Simulation summary

cubic Sc<sub>2</sub>O<sub>3</sub> (Ia-3, cubic), substitutional zirconium on the scandium site, Sc site, CN = 6 (O), d<sub>avg</sub> = 2.12 Å, M = 1 μB (q = 0), 0 μB (q = -1); HISS (remark: one charge is never the lowest (negative U); such values missed their lab check); vertical optical transition energy for electron ionization at q = -1: 1.82 eV; vertical emission energy for radiative hole capture at charge state -1: 4.84 eV
amorphous In-Ga-Zn oxide (In:Ga:Zn = 1:3:2), Zn atom (bonded to 4 O; 3.63 Å from the defect) at an O vacancy (charge +2; the missing O was bonded to 1 In, 1 Ga and 2 Zn; nearest metals Ga at 2.0 Å, Zn at 2.1 Å, Zn at 2.5 Å, In at 2.7 Å and Ga at 3.5 Å); HSE06 on r2SCAN geometries (remark: such values missed their lab check; a learned potential made the glass; includes a lasting rearrangement of the glass); nuclear quadrupole coupling constant C_Q of ⁶⁷Zn: 22.8 MHz
the reaction Al(CH3)2Cl* → Al(CH3)Cl* + CH3* on Al/Rh-terminated RhAl(110) precovered with 15.8 Rh per nm², 1.01 nm² cell; rev-vdW-DF2 (remark: this method missed its lab check on clean surfaces' barriers; an adsorbed state may be short-lived; it may split as it lands; no saddle, as the path falls straight to the products; the top lies below the separated reactants or products); ΔE<sub>max</sub> of the proposed path vs. adsorbed reactant: -0.07 eV
aqueous hydrolysis of the germanium model compound Ge(GeH<sub>3</sub>)(OH)F-GeH<sub>3</sub> at the Ge-Ge bond, associative reaction in pure water with 3 more waters included explicitly; PBE0-D3(BJ)/SMD//B3LYP-D4 (remark: this method missed its lab check; in ωB97M-V/SMD it lies below a neighboring minimum, so is no barrier from that side); ΔG‡(TS1) relative to separated reactants (Ge–O formation + 2 H transfers, 25 °C): 59.9 kJ/mol; Gibbs free energy change at 25 °C from the isolated reactants to the third transition state (transfer of hydrogen): 121.7 kJ/mol
SiO<sub>2</sub>, lattice Si atom given an initial recoil energy, low-quartz structure, supercell of 180 atoms at 0 K, struck atom bound to 4 O and launched with 32.6 eV along [-0.41 0.18 0.24 -1], 51° from the vector to a bonded atom, O at forward distance 1.1 Å and lateral offset 1.2 Å, one simulation; r2SCAN molecular dynamics; recoil atom displacement after 37.91 fs: 3.28 angstrom; recoil atom displacement after 56.02 fs: 3.62 angstrom; recoil atom displacement after 84.11 fs: 3.34 angstrom; recoil atom displacement after 124.62 fs: 2.87 angstrom; recoil atom displacement after 184.76 fs: 2.77 angstrom; recoil atom displacement after 275.79 fs: 2.78 angstrom
polar orthorhombic (Pca21) ZrO2 with N on 1.56% of the anion sites and Cl on 1.56% of the anion sites, stress-free, Zr32O62NCl cell, uniform polarization reversal with the polar and spacer layers swapping roles; r2SCAN+rVV10 (remark: this method missed its lab check; another path to the same state is lower; real films switch at far lower fields); ideal coercive field from the steepest point of the switching energy profile, forward: 12.8 MV/cm; E<sub>c</sub>,int from the path's maximum slope, backward direction: 9.4 MV/cm
TaC (Fm-3m, cubic); PBEsol + non-self-consistent spin-orbit coupling on rescaled r2SCAN geometries (remark: not checked against measurements); area-normalized bulk ballistic conductance G<sub>bal</sub>/A along [111] at room temperature: 1.14 ×10¹⁵ S/m²
beta-Si3N4 (P63/m), vanadium (V, which isn't a vacancy) on Si's site, charge -1, spin 1, about Cs symmetry, nucleus: Si with 4 N at 1.69 to 1.75 Å, 3.16 Å from the atom with the most spin, mean of 2 alike; r2SCAN on HSE06 geometries (remark: the isotropic part lacks core polarization); isotropic hyperfine constant a(²⁹Si): -14.1 MHz; b(²⁹Si) (A∥ = a + 2b): -0.88 MHz
amorphous In-Ga-Zn oxide (In:Ga:Zn = 1:2:1), O atom (bonded to 2 Ga and 2 Zn; 3.39 Å from the defect) at an O vacancy (charge 0; the missing O was bonded to 2 Ga and 1 Zn; nearest metals Ga at 1.6 Å, Ga at 1.9 Å, Zn at 2.6 Å, Ga at 3.0 Å and Ga at 3.1 Å); r²SCAN (remark: not checked against measurements; a learned potential made the glass; with the core hole its sign may differ); initial-state oxygen 1s core-electron binding energy minus its mean value in the film without defects: 0.64 eV; defect-induced initial-state shift in the O 1s binding energy of the same atom: -0.16 eV
gaseous Te(NEtMe)2, name: bis(ethylmethylamido)tellurium; r2SCAN-D4//ωB97X-D3(BJ) (remark: not checked against measurements; the ion is at best metastable); adiabatic ionization energy: 6.70 eV
shorted ferroelectric capacitor with P4mm PbTiO<sub>3</sub>(001) meeting the terminal Co plane of CoAl(001) at both interfaces, N = 16 cation planes, terminations TiO<sub>2</sub> (bottom) and PbO (top), CoAl electrodes, CsCl structure, in-plane lattice set by the film, sharp interfaces, single domain, P away from the top interface; PBEsol on r2SCAN+rVV10 geometries (remark: the same calculation in HSE06 missed its lab check; sensitive to spin; carriers spilled into the film in r2SCAN+rVV10, so barriers and fields reflect a pinned band edge, not the interface); Schottky barrier for electrons Φ<sub>Bn</sub> (P away from the contact): 0.52 eV; electron barrier Φ<sub>e</sub> at the interface with positive bound polarization charge: -0.36 eV; p-type Schottky barrier with polarisation pointing away from the interface: 1.13 eV; p-type SBH (polarization into the interface): 2.02 eV
non-crystalline Al<sub>2</sub>O<sub>3</sub> with F, in reconstructed form, recoil ejection of O from the surface, momentum imparted along the outward normal to O lying 2.28 Å below the uppermost atom and held to the surface by 2 O-Al bonds, 1.11 nm² surface cell at 0 K; PBEsol on r2SCAN geometries (remark: not checked against measurements; a learned potential made the glass); energy required to fully detach neutral O without re-optimisation of any atomic positions: 9.31 eV
V_O carrying 2 extra H atoms near the amorphous SiO<sub>2</sub>/orthorhombic Hf<sub>0.5</sub>Zr<sub>0.5</sub>O<sub>2</sub>(100) interface, orthorhombic Hf<sub>0.5</sub>Zr<sub>0.5</sub>O<sub>2</sub> side, distance to interface 1 = 5.9 Å; r²SCAN (remark: one site in one model; the same calculation in HSE06 missed its lab check); position of the +2/0 level above the valence-band top of orthorhombic Hf<sub>0.5</sub>Zr<sub>0.5</sub>O<sub>2</sub>: 2.60 eV; position of the 0/-1 level above the valence-band top of orthorhombic Hf<sub>0.5</sub>Zr<sub>0.5</sub>O<sub>2</sub>: 4.07 eV
AlAs (F-43m, cubic), uniaxial deformation normal to the (100) planes, Poisson effect suppressed; r²SCAN; E<sub>strain</sub> at tensile strain ε = 1.2%: 1.2 meV/atom; E<sub>strain</sub> at tensile strain ε = 3%: 7.5 meV/atom; E<sub>strain</sub> at tensile strain ε = 6%: 29.2 meV/atom; E<sub>strain</sub> at tensile strain ε = 9%: 64.2 meV/atom; E<sub>strain</sub> at tensile strain ε = 12%: 111.8 meV/atom; E<sub>strain</sub> at tensile strain ε = 15%: 170.7 meV/atom
Mo3Si (Pm-3n), Sn migration by the vacancy mechanism, on Mo's site, paired with a vacancy of Mo; RPBE on r2SCAN geometries (remark: the same calculation in r2SCAN missed its lab check; an upper bound); activation energy of diffusion at a fixed vacancy concentration: 1.68 eV
monoclinic ZrO<sub>2</sub>(010) sandwiched between TiN(001) electrodes with an excess of 5.5 O atoms/nm², O atom (bonded to 1 Mg at 1.99 Å and 2 Zr at 2.00 to 2.05 Å; bonded to the added Mg; 4.2 Å into the monoclinic ZrO2(010) from the electrode's outer plane) at Mg on Zr's site (3.2 Å into the monoclinic ZrO2(010) from the electrode's outer plane) in a stack; r2SCAN ΔSCF (remark: atoms' shifts narrowly missed their lab check; one small model of the interface; includes a wider rearrangement of the stack; the oxide's binding energies are probably too high); O 1s XPS peak position in binding energy (E<sub>F</sub> = 0, calibrated to one measured peak): 529.86 eV